First-principles data

## chalcopyrite CdSnSb₂
r2SCAN+rVV10 results
ρ: 5.72 g/cm^3
decomposition energy ΔEd (compound minus competing phases): -6 meV atom⁻¹
atomization energy per atom: 2.63 eV per atom
N(EF): 0.00 per eV per atom

## Tc₇SiO₂₄ (R3̄, no. 148)
r²SCAN results
ρ: 4.81 g/cm^3
decomposition energy ΔEd (compound minus competing phases): 114 meV atom⁻¹
atomization energy per atom: 5.10 eV per atom
N(EF): 0.24 per eV per atom

## Ti2SeS2 (P21)
r2SCAN+rVV10 results
ρ: 4.36 g/cm^3
decomposition energy ΔEd (compound minus competing phases): -6 meV atom⁻¹
atomization energy per atom: 5.32 eV per atom
N(EF): 0.45 per eV per atom

## Li₂CrTi₃N₆ (Pm, no. 6)
r²SCAN results
ρ: 3.75 g/cm^3
decomposition energy ΔEd (compound minus competing phases): 72 meV atom⁻¹
atomization energy per atom: 5.45 eV per atom